DFT results

formula, symmetry, case, method, remark, result
monoclinic Cl₆K₂Sn, -, holes, r²SCAN with spin–orbit coupling, -, Seebeck coefficient at 900 K (doping 1e+18 per cm³) 839 μV/K; Seebeck coefficient at 900 K (doping 1e+19 per cm³) 641 μV/K; Seebeck coefficient at 900 K (doping 1e+20 per cm³) 443 μV/K; Seebeck coefficient at 900 K (doping 1e+21 per cm³) 246 μV/K
AlInS₅Sr₂, #36, -, r²SCAN, -, mean longitudinal polar phonon 29 meV
FFeO, #31, at 600 K, r²SCAN+U, -, frequency below which heat is carried (50%) 111 cm-1; frequency below which heat is carried (90%) 339 cm-1
La3CuGeS7, P63, at 600 K, r²SCAN, -, lattice thermal conductivity 1.3 W/(m K); isotopically pure lattice thermal conductivity 1.3 W/(m K); lattice thermal conductivity in 100 nm grains 0.98 W/(m K); lattice thermal diffusivity 0.72 mm²/s; isochoric heat capacity 1.77 MJ/(m³ K); heat capacity weighted anharmonic linewidth percent of frequency 4.6
CdMgSeTe, #160, at 300 K, r²SCAN+rVV10, -, lattice thermal conductivity 6.6 W/(m K); isotopically pure lattice thermal conductivity 6.7 W/(m K); lattice thermal conductivity in 100 nm grains 3.6 W/(m K); lattice thermal diffusivity 5.0 mm²/s; isochoric heat capacity 1.30 MJ/(m³ K); heat capacity weighted anharmonic linewidth percent of frequency 1.5
O₅SiSr₃, #140, electrons, r²SCAN with spin–orbit coupling, -, "highest power factor over relaxation time (with a coefficient of at least 100 microvolt per K, 300 K) 8.6 ×10¹⁰ W/(m K² s)"
In₅O₁₂Y₃, #230, at 300 K, r²SCAN, -, lattice thermal conductivity 2.0 W/(m K); isotopically pure lattice thermal conductivity 2.0 W/(m K); lattice thermal conductivity in 100 nm grains 1.6 W/(m K); lattice thermal diffusivity 0.82 mm²/s; isochoric heat capacity 2.43 MJ/(m³ K); heat capacity weighted anharmonic linewidth percent of frequency 4.9
CuLa₃Se₇Si, #173, -, r²SCAN, -, Frohlich binding (hole) 40 meV; Frohlich binding (electron) 33 meV
AgK₂NbS₄, #70, holes, r²SCAN with spin–orbit coupling, -, highest power factor over relaxation time (300 K) 10 ×10¹⁰ W/(m K² s); highest power factor over relaxation time (600 K) 24 ×10¹⁰ W/(m K² s); highest power factor over relaxation time (900 K) 35 ×10¹⁰ W/(m K² s)
NiPt₂Y₃Zn₃, #189, -, r²SCAN, -, plasma energy (a) 3.2 eV; plasma energy (c) 5.2 eV
BeS₂Zn, #156, at 600 K, r²SCAN, -, frequency below which heat is carried in 100 nm grains (50%) 104 cm-1; frequency below which heat is carried in 100 nm grains (90%) 230 cm-1
Cr₂O₇Rb₂, #15, holes, r²SCAN with spin–orbit coupling, "The holes are so heavy that they may hop rather than move in bands, which the calculation assumes", highest power factor over relaxation time (300 K) 3.5 ×10¹⁰ W/(m K² s); highest power factor over relaxation time (600 K) 3.5 ×10¹⁰ W/(m K² s); highest power factor over relaxation time (900 K) 3.2 ×10¹⁰ W/(m K² s)